compound, system, method, remark, "initial-state Ge 2p core-level shift (CLS) in binding energy vs. pristine bulk, mean over 2 atoms 4.7 Å from the defect centre [eV]"
diamond-cubic germanium, "O_Ge, defect charge 0, lattice constants taken from experiment", r²SCAN, such values missed their lab check; one k-point can split like atoms by about 0.3 eV, -0.15